First-principles data

With PBEsol+SOC, we obtain for TaRhAu (I4mm) a density of states within about 0.2 eV of the Fermi energy of 0.603 states/eV per atom.

Calculations on N₂SiSn (P6̄m2) with PBEsol+D3(BJ)+SOC yield a density of states within about 0.2 eV of the Fermi energy of 0.518 states/eV per atom and an average Fermi velocity of 4.205 10⁵ m/s.

Calculations on GeMnSe₄ (C2/m) with DFT-r2SCAN yield a density of states within about 0.2 eV of the Fermi energy of 0.217 states/eV per atom, a spin polarization around the Fermi energy of 18.26 % and a highest spin moment of any atom of 3.261 Bohr magnetons.

Calculations on Hf₄Ru₅Zn (P4/mmm) (P = 5 GPa) with DFT-r2SCAN yield a density of states within about 0.2 eV of the Fermi energy of 0.318 states/eV per atom.

Calculations on As₂Au₂BaPb (P3̄m1) (fixed BaCaAu₂As₂ cell) with DFT (LDA) yield a density of states within about 0.2 eV of the Fermi energy of 0.142 states/eV per atom.

With DFT-HSE06, we obtain for Au₃Mg (I4/mmm) a density of states within about 0.2 eV of the Fermi energy of 0.246 states/eV per atom, an average Fermi velocity of 13.98 10⁵ m/s, a G_VRH of 31.63 GPa, an aggregate Young's modulus Y (VRH) of 87.20 GPa, a c11 of 144.4 GPa and a c12 of 98.55 GPa.

Calculations on In2AlP3 (C2/m) (+0.75% biaxial strain in the (001) plane) with DFT-HSE06 yield a density of states within about 0.2 eV of the Fermi energy of 0.259 states/eV per atom.

Calculations on Sc2Nb2Fe2SiGe3 (Cm) with DFT-PBEsol yield a density of states within about 0.2 eV of the Fermi energy of 0.706 states/eV per atom.

With r²SCAN+rVV10, we obtain for HfReSe₃Te (P3m1) a density of states within about 0.2 eV of the Fermi energy of 0.500 states/eV per atom, a spin polarization around the Fermi energy of 14.55 % and a highest spin moment of any atom of 1.490 Bohr magnetons.

Calculations on Ge₄MoTi (F222) with SCAN+rVV10 yield a density of states within about 0.2 eV of the Fermi energy of 0.440 states/eV per atom.

With vdW-DF2, we obtain for AuCu₂GaSe₄ (I4̄2m) (-2% equibiaxial strain in (100)) (remark: doubtful: the average over energy may be far from the value at the Fermi level itself, and can even change the other way) a density of states within about 0.2 eV of the Fermi energy of 0.595 states/eV per atom.

With r²SCAN+rVV10, we obtain for Al₃Cu₃Ni (R3m) a density of states within about 0.2 eV of the Fermi energy of 0.316 states/eV per atom.